Q: What does PBEsol give for ordered Sc$_3$Te$_{0.5}$Se$_{0.5}$ (Amm2)?
A: The DOS near E$_F$ (about ±0.2 eV) is 1.131 states/eV per atom.